Computed values

Task: estimate the r2SCAN+rVV10 result for InSbO2F4 (P2_1/c).
Answer: volume per atom 12.3 Å^3/atom

Task: estimate the r2SCAN0 result for Cs15NaCa16I16Br32 (Cm) (non-spin-polarized).
Answer: volume per atom 39.4 Å^3/atom

Q: What does PBE0 give for Ba4CaMgH12 (P-3m1)?
A: The volume per atom is 15.0 Å^3/atom.

Task: estimate the PBEsol result for Ac3Mg3Ni2Zn (P-62m).
Answer: volume per atom 24.0 Å^3/atom